Simulation summary

| crystal | space group | functional | remark | result |
|---|---|---|---|---|
| Mg$_{2}$Hf$_{3}$Ag$_{2}$ | Cmmm | r2SCAN | - | interband ε2 (0.5 eV) 80; interband ε2 (0.75 eV) 42; interband ε2 (1 eV) 38; interband ε2 (1.25 eV) 35; interband ε2 (1.5 eV) 34; interband ε2 (2 eV) 29 |
| Na5InO4 | Pmmn | r2SCAN | - | gap slope with pressure 40.6 meV/GPa; calculated gap slope with log volume -2.26 eV; calculated least direct gap slope with log volume -2.42 eV; hydrostatic bulk modulus 55.7 GPa |
| BaSn2O3 | Imma | r2SCAN | - | calculated least direct gap with spin-orbit coupling 1.11 eV |
| La$_{3}$In$_{2}$Ga$_{2}$ | C2/m | r2SCAN | - | nearest neighbours (Ga–Ga) 2.54 Å; nearest neighbours (In–Ga) 2.75 Å; nearest neighbours (La–Ga) 3.16 Å |
| Gd$_{3}$Mg$_{3}$CuIn$_{2}$ | P$\bar{6}$2m | r2SCAN | - | mean Bader basin volume (Gd) 21.8 Å³; mean Bader basin volume (Mg) 9.5 Å³; mean Bader basin volume (Cu) 41.7 Å³; mean Bader basin volume (In) 42.8 Å³ |
| beta-cuprous aluminum tetrachloride | - | r2SCAN+rVV10 | - | shear modulus 9.2 GPa; Young's modulus 23.1 GPa; Poisson ratio 0.26; density 2.74 g/cm³; hydrostatic bulk modulus 16.0 GPa; universal anisotropy index 0.50 |
| MgZr$_{2}$ | Cmcm | r2SCAN | - | colour CIELAB (L*) 80; colour CIELAB (a*) 2; colour CIELAB (b*) -1; colour CIELAB (C*) 2 |
| MgSb$_{2}$Se$_{4}$ | Cmc2$_{1}$ | r2SCAN+rVV10 | - | mean Bader basin volume (Mg) 6.1 Å³; mean Bader basin volume (Sb) 24.5 Å³; mean Bader basin volume (Se) 33.3 Å³ |
| Cu$_{2}$In$_{3}$ | P$\bar{3}$m1 | r2SCAN | - | volume 19.3 Å³ per atom |
| BaPtV2O8 | P-3 | r2SCAN | - | quadrupole coupling size (V) 1.26 MHz; highest NQR line (V) 0.271 MHz |
| ScTi$_{9}$N$_{9}$ | P$\bar{1}$ | r2SCAN | - | electrons per atom (filled shells, Sc 3d) 1.6; band centre from the Fermi level (filled shells, Sc 3d) -4.31 eV; electrons per atom (filled shells, Ti 3d) 2.5; band centre from the Fermi level (filled shells, Ti 3d) -3.61 eV; electrons per atom (filled shells, N 2p) 4.2; band centre from the Fermi level (filled shells, N 2p) -5.41 eV |
| TiFeIrIn | F$\bar{4}$3m | r2SCAN | - | states at Fermi level with spin-orbit coupling 0.55 per eV per atom |
| Pt$_{3}$Cu$_{2}$Au | Fddd | r2SCAN | - | electrons per atom (filled shells, Pt 5d) 9.1; band centre from the Fermi level (filled shells, Pt 5d) -3.29 eV; electrons per atom (filled shells, Cu 3d) 9.8; band centre from the Fermi level (filled shells, Cu 3d) -2.29 eV; electrons per atom (filled shells, Au 5d) 9.7; band centre from the Fermi level (filled shells, Au 5d) -4.55 eV |
| YPdAu$_{2}$ | Pmmn | r2SCAN | - | interband ε2 (0.5 eV) 23; interband ε2 (0.75 eV) 30; interband ε2 (1 eV) 26; interband ε2 (1.25 eV) 25; interband ε2 (1.5 eV) 21; interband ε2 (2 eV) 14 |
| Mg5In | Amm2 | r2SCAN | metallic, and in good metals electrons carry most of the heat | bulk over shear modulus 2.32; longitudinal sound speed 4.79 km/s; transverse sound speed 2.51 km/s; mean sound speed 2.80 km/s; Debye temperature 295 K; minimum lattice thermal conductivity 0.68 W/(m K) |
| KNa$_{2}$SbF$_{6}$ | R3 | r2SCAN | - | electron mass (in the ab plane) 1.5 m_e; electron mass (along c) 0.69 m_e |